- F8 K3 Mo1 (space group C2/c): r²SCAN+U shifted to the HSE06 gap nb(589 nm) 1.53, c-axis refractive index at 589 nm 1.55, refractive index at 589 nm normal to the bc plane 1.56
- Bi4 O12 Ti3 (space group Aea2): r²SCAN shifted to the HSE06 gap refractive index na at 589 nm 2.51, nb(589 nm) 2.45, c-axis refractive index at 589 nm 2.44 [measured: Bi4 O12 Ti3 (phase not stated): refractive index = 2.59 (single crystal), refractive index = 2.6725 (at 589 nm)]
- Mg2 Na3 O6 W1 (space group C2/m): r²SCAN+U shifted to the HSE06 gap nb(589 nm) 1.76, refractive index (589 nm, nearly ⊥ ab plane) 1.91, refractive index at 589 nm in a direction 8° from the a axis 2.06
- C4H8Br4Si (space group P-421c): r²SCAN+rVV10 shifted to the HSE06 gap RI at 589 nm (polarization ⊥ c) 1.77, c-axis refractive index at 589 nm 1.76
- F2 Mn1 N2 (space group C2/m): r²SCAN+rVV10 shifted to the HSE06 gap nb(589 nm) 1.43, refractive index at 589 nm in a direction 19° from the a axis 1.43, n (λ = 589 nm, E at 15° to c) 1.54
- Nd2MoO4(SeO3)2 (space group P-1): r²SCAN shifted to the HSE06 gap index of refraction at 57° to the b-axis for a wavelength of 589 nm 1.98, index of refraction at 33° to the b-axis for a wavelength of 589 nm 2.02, n (λ = 589 nm, E at 41° to c) 2.04
- O6 Th1 Ti2 (space group C2/c): r²SCAN shifted to the HSE06 gap refractive index at 589 nm in a direction 39° from the a axis 2.17, nb(589 nm) 2.27, n (λ = 589 nm, E at 14° to c) 2.30
- Tl2Ni3PtSe6 (space group P-3m1): r²SCAN shifted to the HSE06 gap RI at 589 nm (polarization ⊥ c) 5.07, c-axis refractive index at 589 nm 4.38